HSE06 on r2SCAN geometries gives the nearest metal to an H on metal at an O vacancy holding two H (charge +2) in am-InGaZnO$_{4}$ (remark: such values missed their lab check; a learned potential made the glass; some sites include a lasting rearrangement of the glass) an absolute ⁷¹Ga C_Q (highest of 6 sites where that metal is Ga) of 23.7 MHz and a standard deviation (1σ) of the magnitude of the ⁷¹Ga quadrupolar coupling constant C_Q over 6 sites where that atom is Ga of 5.0 MHz.